the first transition state in the aqueous cleavage of the Si-O bond of Si(OH)3-OSn(OH)3 (a cluster model of a silicate of Sn) by HF2⁻, 3 further explicit waters, etchant at 1 mol/L, associative path; at this point: Si-F forms; B3LYP-D4/C-PCM; d(Si–O) for the bond to the leaving group 1.628 Å; magnitude of the imaginary frequency ν‡ 152 1/cm; r(Si–F, forming) 2.078 Å; entering group–reaction centre–leaving group angle 87 degrees
elementary step SiH3N(CH3)2* + * → SiH2N(CH3)2* + H* on Mo(321); optB88-vdW//rev-vdW-DF2 (remark: not checked against measurements); reaction energy with each species adsorbed separately -0.75 eV
gaseous Ni(tmeda)Cl2, tmeda: tetramethylethylenediamine; r2SCAN-D4//PBE0-D3(BJ); energy of the broken-symmetry singlet relative to the triplet 56.1 kJ/mol
Pbcn-phase HfO2 with Ti substituting 6.25% of the cations, on a (111) polar-phase template at +1% epitaxial strain, in its own energetically favored orientation, one Hf30Ti2O64 quasirandom configuration; r2SCAN+rVV10 (remark: not checked against measurements); pseudocubic lattice parameter, shortest axis 4.965 Å; pseudocubic lattice parameter bpc, with apc ≤ bpc ≤ cpc 5.135 Å; maximum pseudocubic lattice parameter 5.492 Å
ML SnTe (structure type: SnS), biaxial strain of +1%, optimized from a polar starting geometry; r2SCAN+rVV10 (remark: not checked against measurements); calculated E_gap 1.0 eV
interstitially incorporated Na in amorphous La2Si2O7, charge: +1, configurational average over supercells; PBEsol on r2SCAN geometries (remark: not checked against measurements; a learned potential made the glass); barrier for 10 Å migration out of its deepest site 1.76 eV
indium-doped wurtzite AlN, 25% of cation sites, column-ordered along the c direction, Al36In12N48 cell at its equilibrium lattice parameters; r2SCAN+rVV10; longitudinal wave velocity along the c axis at constant electric displacement 8.97 km s⁻¹
the gas-phase dissociative electron attachment e⁻ + InEt(hmds) → In(hmds) + C2H5⁻, hmds: bis(trimethylsilyl)amido; B2GP-PLYP-D3(BJ)//ωB97X-D3(BJ) (remark: not checked against measurements); minimum energy thermochemically required for the reaction at 0 K 0.77 eV
gas-phase reaction Pt(CH3)3Cp → Pt(CH3)Cp + C2H6; transition-state theory on ωB97M-V//PBE0-D3(BJ) with Lindemann falloff (remark: this method missed its lab check on main-group rates); log10 k (s⁻¹) at 300 °C in 100 Pa N2 -4.9
gas-phase reaction AlH2(NiPr2) → AlH2(NHiPr) + propene; transition-state theory on ωB97M(2)//PBE0-D3(BJ) (remark: not checked against measurements); log10 of the first-order rate coefficient at the high-pressure limit, in s⁻¹, at 200 °C -19.4; log10 of the first-order rate coefficient at the high-pressure limit, in s⁻¹, at 300 °C -13.6; log10 of the first-order rate coefficient at the high-pressure limit, in s⁻¹, at 400 °C -9.6
reaction TaCp(CO)4* → Ta(cyclo[CCHCHCHCH])(CO)4* + H* on Al-terminated Al3Ta(110); RPBE//rev-vdW-DF2 (remark: the reactant is unbound in this method, so this means little); forward activation barrier from the adsorbed reactant 1.00 eV
amorphous InGaZnO4, O atom (bonded to 1 In and 2 Ga; 2.60 Å from the defect) at interstitial H (charge -1; as a hydroxyl; nearest metals In at 2.4 Å, Zn at 2.5 Å, Ga at 2.6 Å, Zn at 2.9 Å and In at 3.0 Å); r2SCAN (remark: such values missed their lab check; a learned potential made the glass; the structure isn't a minimum in HSE06; it may ionize in a larger cell; metals trap two of the electrons, and in HSE06 such forms are almost never as stable as charge +1); oxygen-17 quadrupolar coupling C_Q 6.30 MHz; asymmetry parameter η of the electric field gradient tensor 0.15